DFT results

MACE-MPA-0 (machine-learned potential) predicts that Pt5Cd (P4/mmm) has a bulk modulus K of 209 GPa. Stillinger-Weber (force field) predicts that ordered Cd0.6Hg0.4Se0.4Te0.6 (R3m) has a bulk modulus K of 46 GPa. SevenNet-0 (machine-learned potential) predicts that Sc2Ti3Ir (R-3m) (remark: doubtful: it relaxed to a cell whose proportions differ from the given one's by over 8%) has a bulk modulus K of 124 GPa. PET-OMat-S (machine-learned potential) predicts that NiCoAl (Cmcm) has a bulk modulus K of 166 GPa. DFT-HSE06 gives HfV2SiC4 (P3m1) a bulk modulus K of 198 GPa. DFT-PBEsol gives ordered Mg0.5Zn1.5Ag (P6/mmm) a bulk modulus K of 90 GPa. DFT-PBEsol gives WRuIr2 (I4/mmm) a bulk modulus K of 370 GPa. DFT-PBEsol predicts that LiZrPtGa (F-43m) has a bulk modulus K of 143 GPa. DFT-r2SCAN gives NiPd2Sn (P4/mmm) a bulk modulus K of 173 GPa. DFT-PBEsol predicts that NiSnO2 (P63/mmc) (remark: not the ground state; doubtful) has a bulk modulus K of 152 GPa. PET-MAD-S 1.6 (machine-learned potential) gives TiPdGeSi (Pmn21) a bulk modulus K of 119 GPa. DFT (LDA) gives ordered Sn0.5Ge0.5S2 (I-4) (remark: doubtful: it relaxed to a cell whose proportions differ from the given one's by over 8%) a bulk modulus K of 25 GPa. PET-OMat-S (machine-learned potential) gives ordered Sc0.8Ga0.2N (C2/m) a bulk modulus K of 192 GPa. PET-OMAD-S (machine-learned potential) gives SnSi2Ge3 (Cm) a bulk modulus K of 65 GPa. When BeO (wurtzite, P63mc) is measured, the bulk modulus is 212 GPa (isothermal). DFT-r2SCAN predicts that BeO (P42/mnm) has a bulk modulus K of 209 GPa. PET-OMat-S (machine-learned potential) gives NbCoPtSi2 (I-4m2) a bulk modulus K of 192 GPa. DFT-PBEsol predicts that Mg2Hg2SeS3 (Pm) has a bulk modulus K of 55 GPa. PET-MAD-S 1.6 (machine-learned potential) predicts that CaLaIrIn (Amm2) has a bulk modulus K of 53 GPa. PET-OMAD-S (machine-learned potential) predicts that In5Al2P4As3 (R3m) has a bulk modulus K of 63 GPa. SG4 predicts that Sr3CaS3O (P4/mmm) has a bulk modulus K of 58 GPa. DFT-PBEsol gives Ti3ZnAl3Si2 (P-62m) a bulk modulus K of 129 GPa. MACE-MPA-0 (machine-learned potential) gives Li4SO3H4 (Pm) a bulk modulus K of 38 GPa. DFT-PBEsol predicts that BaAu2SnSe4 (I222) has a bulk modulus K of 30 GPa. DFT-r2SCAN predicts that GeHfO3 (R3m) has a bulk modulus K of 134 GPa.